{"compound": "Ag2Si", "space_group": "Immm", "method": "r²SCAN", "formation enthalpy [eV/atom]": 0.30}